First-principles data

- YNi2AsN (Cmcm): DFT (r2SCAN) volume 13 Å³ per atom
- SrSc₂Se₄ (#10): r2SCAN+rVV10 shifted to the HSE06 gap calculated onset above band gap 1.03 eV, onset of direct absorption at 10 per μm 2.89 eV, direct absorption at 589 nm 0.087 per μm, efficiency of an ideal solar cell 0.5 μm thick by direct absorption 7.3 %
- Rb₅I₄Br (#71): r2SCAN shifted to the HSE06 gap + SOC refractive index at long wavelengths 1.68, electronic permittivity 2.83, refractive index at 589 nm 1.72, birefringence at long wavelengths 0.002, birefringence at 589 nm 0.002, Abbe number 28
- La₄CuGe₈ (#25): DFT (r2SCAN) unscreened plasma energy of free electrons 3.59 eV, least unscreened plasma energy over polarisations 0.76 eV, lowest plasmon 13.88 eV, sunlight absorbed by an opaque piece 46 %, daylight through a 10 nm film 29 %, width of hyperbolic range 0.00 eV
- SiO₂ (silica) (#20): DFT (r2SCAN) elastic constant (C44) 34.7 GPa, elastic constant (C55) 26.6 GPa, elastic constant (C66) 16.0 GPa
- Ba₃In₂NpO₉ (#164): r2SCAN+U volume 15 Å³ per atom
- GaCrAsO₆ (#102): r2SCAN+U shifted to the HSE06 gap refractive index at long wavelengths 2.35, electronic permittivity 5.50, refractive index at 589 nm 2.76, birefringence at long wavelengths 0.077, birefringence at 589 nm 0.270, onset of direct absorption at 1 per μm 1.94 eV
- MgZn2Br6·6H2O (Immm): r2SCAN+rVV10 shifted to the HSE06 gap onset of direct absorption at 1 per μm 5.14 eV, calculated onset above band gap 0.05 eV, onset of direct absorption at 10 per μm 5.78 eV, direct absorption at 589 nm 0.00 per μm, efficiency of an ideal solar cell 0.5 μm thick by direct absorption 0.0 %